First-principles data

Zr4ZnGa3 in Pmm2
functional: r2SCAN meta-GGA
bulk modulus: 120 GPa

K2AgP in Cmcm
functional: r2SCAN meta-GGA
shear modulus: 13 GPa
Young's modulus: 33 GPa